Computed values

- Hf3Si3N8 (space group C2): DFT (r2SCAN) (remark: doubtful) hole effective mass (harmonic mean over directions) 3.547 m0